r2SCAN run on NiWTi2 (space group Cmmm, No. 65) (remark: doubtful: the cells may be in different spin or electronic states, so their differences needn't come from the stated change) finished: unit-cell parameter a = 4.406 Å, cell length b = 4.400 Å, lattice parameter c = 6.064 Å, calculated density = 9.555 g/cm3
r2SCAN run on Pb8S7Se (space group Cmmm), P substituting for S (site 2 of 3), 1 in 14 finished: unit-cell parameter a = 8.439 Å, cell length b = 24.02 Å, lattice parameter c = 4.229 Å, mean dopant–neighbour distance over the 6 closest atoms = 2.923 Å, ΔV/V (per-atom volumes) = -0.828 %
r2SCAN run on BiCuSr (space group P4/nmm, No. 129), lanthanum-for-strontium substitution (La(Sr)), 1 of 8 replaced finished: unit-cell parameter a = 4.778 Å, lattice parameter c = 7.138 Å, mean dopant–neighbour distance over the 10 closest atoms = 3.301 Å, ΔV/V (per-atom volumes) = -0.350 %
r2SCAN run on Ga5InSr3Ba2 (space group P-6m2, No. 187), scandium-for-strontium substitution (Sc(Sr)) (14-fold site), 1 of 12 replaced finished: unit-cell parameter a = 5.855 Å, lattice parameter c = 10.74 Å, mean dopant–neighbour distance over the 14 closest atoms = 3.368 Å, ΔV/V (per-atom volumes) = -1.751 %